Simulation summary

Crystal, Space group, Theory, Remark, Result
CaSn2Se3, P-3m1, r2SCAN + SOC, -, spin splitting of the valence band 0.00 meV; valence-band spin-splitting coefficient α 0.00 eV Å; conduction-band spin splitting Δ_c 0.00 meV; k-linear conduction-band spin-splitting coefficient 0.00 eV Å
In4SnTe5, I4/mmm, r2SCAN+rVV10, -, number of electrons in occupied 5s states per Te atom 1.7; Te 5s-band center vs. E_F (occupied states) -11.66 eV; number of electrons in occupied 5p states per Te atom 4.2; Te 5p-band center vs. E_F (occupied states) -3.28 eV
Ti3Co4In, R-3m, r2SCAN, -, zz component of the In electric-field-gradient tensor in its principal axis system 3.02 ×10²¹ V/m²; electric field gradient asymmetry η at the indium nucleus 0.00; absolute value of eQV_zz/h at the indium nucleus 56.3 MHz; highest nuclear quadrupole resonance frequency of indium 9.38 MHz
Zr2AgAl3, R-3m, r2SCAN, "metallic, and in good metals electrons carry most of the heat", "Wiedemann–Franz electronic thermal conductivity at 300 K 18 W/(m K); Pugh's ratio B/G 1.56; longitudinal sound velocity 6.26 km/s; speed of sound (transverse waves) 3.69 km/s; average acoustic velocity 4.08 km/s; Debye temp. 465 K; κ_ph,min 1.1 W/(m K)"
RbNa3Ag2Bi2, Pm, r2SCAN+rVV10, -, calculated smallest direct gap including spin–orbit coupling (SOC) 0.39 eV
RbTlPb2F6, Amm2, r2SCAN + SOC, -, "bandgap (r2SCAN, SOC included) 3.33 eV"
MgIrSn3, C2/m, r2SCAN, -, DOS(E_F) (with SOC) 0.31 per eV per atom
NiScGaO4, Imma, r2SCAN+U, -, convex hull distance ΔE_hull 29 meV atom⁻¹; ρ 5.20 g/cc
Cs2NaTbBr6, Fm-3m, r2SCAN+rVV10 shifted to the HSE06 gap, -, absorption threshold for vertical transitions at α = 10 μm⁻¹ 5.82 eV; direct contribution to the absorption coefficient at 589 nm 0.00 per μm; limiting efficiency of a 0.5-micrometre-thick solar cell based on the direct absorption spectrum 0.0 %
SmMoO4Br, P-1, r2SCAN, -, number of electrons in occupied 5d states per Sm atom 1.2; mean energy of the filled samarium 5d states measured from the valence band edge -3.78 eV; number of electrons in occupied 4d states per Mo atom 3.4; mean energy of the filled molybdenum 4d states measured from the valence band edge -5.35 eV; number of electrons in occupied 2p states per O atom 4.7; mean energy of the filled oxygen 2p states measured from the valence band edge -3.68 eV
AcTc2O8I, P-3m1, r2SCAN, -, zz component of the Ac electric-field-gradient tensor in its principal axis system 23.2 ×10²¹ V/m²; electric field gradient asymmetry η at the actinium nucleus 0.00; zz component of the Tc electric-field-gradient tensor in its principal axis system 0.45 ×10²¹ V/m²; electric field gradient asymmetry η at the technetium nucleus 0.00; absolute value of eQV_zz/h at the technetium nucleus 1.41 MHz; highest nuclear quadrupole resonance frequency of technetium 0.235 MHz
ScZrRuZn, F-43m, r2SCAN, -, unscreened Drude ħω_p 4.04 eV; first (lowest) plasmon energy 14.14 eV; solar absorptivity of the opaque material 46 %; VLT (10 nm film) 24 %; mean imaginary part of the interband dielectric function from 800 to 2500 nm 31
BaAu3Ga4, P4/mmm, r2SCAN, -, ω_p 5.57 eV; square root of the mean-square Fermi velocity 8.43 ×10⁵ m/s; figure of merit ρ_0λ 14.0 ×10⁻¹⁶ Ω m²; minimum plasma energy ħω_p 3.67 eV; largest principal value of ω_p 6.31 eV; ρ_0λ along the best axis 10.9 ×10⁻¹⁶ Ω m²
GaIrS3, P21/m, r2SCAN+rVV10, -, average QTAIM atomic volume of Ga 13.6 Å³; average QTAIM atomic volume of Ir 15.8 Å³; average QTAIM atomic volume of S 23.6 Å³
MnGa2, P4/mmm, r2SCAN, -, real relative permittivity (n² − k²) at 633 nm 12; ε_2 at 633 nm 12
ThGeS, I4/mmm, HSE06, -, calculated E_g^SOC 0.00 eV